| crystal | space group | functional | formation energy from the elements [eV per atom] |
|---|---|---|---|
| NaEuGaS3 | C2/m | r2SCAN | -1.48 |